Simulation summary

At the r2SCAN+rVV10 level, NiSrSb [C2/m] shows an absorption cross section per unit volume of a small sphere in water from 400 to 700 nm of 22 μm²/μm³ and an absorption cross section per unit volume of a small sphere in water from 700 to 1350 nm of 8.5 μm²/μm³.
According to r²SCAN, Ta5ZrC6 [C2/m] has a N(EF) of 0.30 per eV per atom.